Calculated properties

- SnPS3 [R-3], sheet, 1 layer: PBE+D2 (remark: doubtful: it includes the strain energy of another functional's geometry) E$_{form}$ -0.36 eV/atom
- Sb2STe2 [R3m], neutral S-on-Sb antisite (3-fold site), 35-atom cell, from the pure elements: GGA-PBE (remark: doubtful: it includes the strain energy of another functional's geometry) formation enthalpy 1.67 eV
- WMoO6 [Pmm2]: GGA-PBEsol mean atomic volume 13.9 Å³/atom
- monoclinic ordered Sc$_{0.8}$In$_{0.2}$N [C2/m]: r²SCAN calculated minimum vertical band gap 1.669 eV